DFT results

When an In atom (neighbours O at 2.07, 2.22, 2.26, 2.29 and 2.30 Å; H at 1.81 Å; nearest metal In at 3.14 Å; 1.81 Å from the defect) at an O vacancy holding two H (charge 0; as two H on metals; the missing O was bonded to 4 In; nearest metals In at 2.1 Å, In at 2.2 Å, In at 2.3 Å, In at 2.3 Å and In at 3.4 Å) in amorphous In-Ga-Zn oxide (In:Ga:Zn = 10:1:1) is calculated with r²SCAN (remark: not checked against measurements; a learned potential made the glass; with the core hole its sign may differ), the In 1s binding energy shift without final-state effects, relative to the In average in the defect-free film is 0.32 eV and the initial-state chemical shift of the In 1s XPS binding energy from the same atom's defect-free value is 0.22 eV.

When an In atom (bonded to 6 O; 2.74 Å from the defect) at an O vacancy holding two H (charge +2; as one H on metal and a hydroxyl; the missing O was bonded to 2 In and 2 Zn; nearest metals In at 2.0 Å, Zn at 2.1 Å, In at 2.7 Å, Zn at 3.3 Å and Zn at 3.4 Å) in amorphous In-Zn oxide (In:Zn = 2:1) is calculated with r²SCAN (remark: not checked against measurements; a learned potential made the glass; without the cell's charged background, about 0.2 eV higher per unit of positive charge; with the core hole its sign may differ), the In 1s binding energy shift without final-state effects, relative to the In average in the defect-free film is -0.17 eV and the initial-state chemical shift of the In 1s XPS binding energy from the same atom's defect-free value is 0.15 eV.

When an In atom (with a share of the trapped electrons; neighbours O at 2.04, 2.15, 2.28 and 2.29 Å; nearest metal In at 2.78 Å; 2.05 Å from the defect) at an O vacancy holding one H (charge -1; as H on metal; the missing O was bonded to 3 In and 1 Zn; nearest metals In at 2.0 Å, In at 2.1 Å, Zn at 2.3 Å, In at 2.5 Å and Zn at 3.3 Å) in a-In–Ga–Zn–O with cation ratio In:Ga:Zn = 2:1:1 is calculated with r²SCAN (remark: not checked against measurements; a learned potential made the glass; it may ionize in a larger cell; metals trap two of the electrons, and in HSE06 such forms are almost never as stable as charge +1; includes a lasting rearrangement of the glass; without the cell's charged background, about 0.2 eV higher per unit of positive charge; with the core hole its sign may differ), the In 1s binding energy shift without final-state effects, relative to the In average in the defect-free film is 0.04 eV and the initial-state chemical shift of the In 1s XPS binding energy from the same atom's defect-free value is 0.40 eV.

When an In atom (with a share of the trapped electrons; neighbours O at 2.21, 2.26, 2.39, 2.40 and 2.40 Å; nearest metal Ga at 3.07 Å; 1.78 Å from the defect) at an O vacancy (charge 0; the missing O was bonded to 3 In and 1 Zn; nearest metals Zn at 1.7 Å, In at 1.8 Å, In at 2.6 Å, In at 3.1 Å and In at 3.3 Å) in amorphous InGaZnO4 (cooled at 3 K/ps) is calculated with r²SCAN (remark: not checked against measurements; a learned potential made the glass; with the core hole its sign may differ), the In 1s binding energy shift without final-state effects, relative to the In average in the defect-free film is 0.13 eV and the initial-state chemical shift of the In 1s XPS binding energy from the same atom's defect-free value is 0.09 eV.

We ran r²SCAN on an In atom (bonded to 6 O; 3.03 Å from the defect) at interstitial H (charge -1; as H on metal; nearest metals In at 1.8 Å, In at 2.1 Å, Ga at 2.9 Å, In at 3.0 Å and Ga at 3.4 Å) in amorphous In-Ga-Zn oxide (In:Ga:Zn = 2:3:1) (remark: not checked against measurements; a learned potential made the glass; usually not the lowest form at this charge; without the cell's charged background, about 0.2 eV higher per unit of positive charge; with the core hole its sign may differ) and found that its In 1s binding energy shift without final-state effects, relative to the In average in the defect-free film is -0.15 eV and its initial-state chemical shift of the In 1s XPS binding energy from the same atom's defect-free value is -0.32 eV.

We ran r²SCAN on an In atom (bonded to 4 O and 1 H; to 5 O without the defect; 1.95 Å from the defect) at an O vacancy holding one H (charge +1; as H on metal; the missing O was bonded to 3 In and 1 Zn; nearest metals Zn at 1.8 Å, In at 2.2 Å, In at 2.4 Å, In at 2.6 Å and In at 3.2 Å) in amorphous In-Ga-Zn oxide (In:Ga:Zn = 2:1:2) (remark: not checked against measurements; a learned potential made the glass; without the cell's charged background, about 0.2 eV higher per unit of positive charge; with the core hole its sign may differ) and found that its In 1s binding energy shift without final-state effects, relative to the In average in the defect-free film is -0.05 eV and its initial-state chemical shift of the In 1s XPS binding energy from the same atom's defect-free value is 0.46 eV.

When an In atom (bonded to 6 O; to 7 O without the defect; 3.92 Å from the defect) at an O vacancy (charge +2; the missing O was bonded to 2 In and 2 Zn; nearest metals In at 2.0 Å, Zn at 2.3 Å, Zn at 2.3 Å, In at 3.0 Å and Zn at 3.4 Å) in a-In–Ga–Zn–O with cation ratio In:Ga:Zn = 3:1:1 is calculated with r²SCAN (remark: not checked against measurements; a learned potential made the glass; includes a lasting rearrangement of the glass; without the cell's charged background, about 0.2 eV higher per unit of positive charge; with the core hole its sign may differ), the In 1s binding energy shift without final-state effects, relative to the In average in the defect-free film is 0.38 eV and the initial-state chemical shift of the In 1s XPS binding energy from the same atom's defect-free value is 0.02 eV.

When an In atom (bonded to 6 O; 2.74 Å from the defect) at interstitial H (charge +1; as a hydroxyl; nearest metals Zn at 2.5 Å, In at 2.5 Å, Ga at 2.5 Å, Zn at 2.6 Å and In at 2.7 Å) in a-In–Ga–Zn–O with cation ratio In:Ga:Zn = 1:3:2 is calculated with r²SCAN (remark: not checked against measurements; a learned potential made the glass; without the cell's charged background, about 0.2 eV higher per unit of positive charge; with the core hole its sign may differ), the In 1s binding energy shift without final-state effects, relative to the In average in the defect-free film is 0.41 eV and the initial-state chemical shift of the In 1s XPS binding energy from the same atom's defect-free value is 0.12 eV.

We ran r²SCAN on an In atom (bonded to 5 O; to 6 O without the defect; 2.49 Å from the defect) at an O vacancy (charge 0; the missing O was bonded to 2 In, 1 Ga and 1 Zn; nearest metals Ga at 1.7 Å, Zn at 1.7 Å, In at 2.5 Å, In at 3.0 Å and Ga at 3.5 Å) in a-In–Ga–Zn–O with cation ratio In:Ga:Zn = 5:1:3 (remark: not checked against measurements; a learned potential made the glass; with the core hole its sign may differ) and found that its In 1s binding energy shift without final-state effects, relative to the In average in the defect-free film is 0.11 eV and its initial-state chemical shift of the In 1s XPS binding energy from the same atom's defect-free value is -0.04 eV.

We ran r²SCAN on an In atom (with a share of the trapped electrons; neighbours O at 2.09, 2.09 and 2.11 Å; nearest metal Ga at 2.61 Å; 2.21 Å from the defect) at an O vacancy holding one H (charge -1; as H on metal; the missing O was bonded to 3 In and 1 Ga; nearest metals In at 2.2 Å, In at 2.2 Å, Ga at 2.6 Å, In at 2.9 Å and In at 3.0 Å) in amorphous In-Ga-Zn oxide (In:Ga:Zn = 4:1:1) (remark: not checked against measurements; a learned potential made the glass; metals trap two of the electrons, and in HSE06 such forms are almost never as stable as charge +1; includes a lasting rearrangement of the glass; without the cell's charged background, about 0.2 eV higher per unit of positive charge; with the core hole its sign may differ) and found that its In 1s binding energy shift without final-state effects, relative to the In average in the defect-free film is 0.22 eV and its initial-state chemical shift of the In 1s XPS binding energy from the same atom's defect-free value is 0.27 eV.

When an In atom (neighbours O at 2.03, 2.14, 2.14 and 2.23 Å; H at 1.86 Å; nearest metal Ga at 3.12 Å; 1.86 Å from the defect) at an O vacancy holding one H (charge +1; as H on metal; the missing O was bonded to 3 In; nearest metals In at 2.0 Å, In at 2.2 Å, In at 2.2 Å, Ga at 3.0 Å and Zn at 3.1 Å) in a-In–Ga–Zn–O with cation ratio In:Ga:Zn = 4:2:3 is calculated with r²SCAN (remark: not checked against measurements; a learned potential made the glass; without the cell's charged background, about 0.2 eV higher per unit of positive charge; with the core hole its sign may differ), the In 1s binding energy shift without final-state effects, relative to the In average in the defect-free film is 0.25 eV and the initial-state chemical shift of the In 1s XPS binding energy from the same atom's defect-free value is 0.57 eV.

When an In atom (bonded to 5 O; to 6 O without the defect; 2.47 Å from the defect) at interstitial H (charge +1; as a hydroxyl; nearest metals In at 2.5 Å, In at 2.6 Å, Zn at 2.7 Å, In at 2.8 Å and Zn at 2.8 Å) in amorphous In-Ga-Zn oxide (In:Ga:Zn = 1:1:2) is calculated with r²SCAN (remark: not checked against measurements; a learned potential made the glass; without the cell's charged background, about 0.2 eV higher per unit of positive charge; with the core hole its sign may differ), the In 1s binding energy shift without final-state effects, relative to the In average in the defect-free film is 0.03 eV and the initial-state chemical shift of the In 1s XPS binding energy from the same atom's defect-free value is 0.13 eV.